Formula, Symmetry, Theory, V/N [Å³ per atom]
BaCu2Bi2, P4/nmm, r²SCAN, 25.6
La3Pt6Cu2Au, No. 12, HSE06, 18.8